Simulation summary

crystal & theory & C-H bond length in the transition state (breaking bond) [Å] & length of the forming H-O bond in the transition state [Å] & magnitude of the imaginary frequency at the transition state in the rigid-slab approximation [1/cm] & net Bader charge on the adsorbate in the activated complex [e] & ZPE correction to the forward barrier [eV] \\
\hline
cyclo[C(CC)CHCHCCHCH]* + O* → cyclo[C(CC)CCHCCHCH]* + OH* on Ru(10$\bar{1}$1) & rev-vdW-DF2 & 1.59 & 1.21 & 1463 & -2.00 & -0.16 \\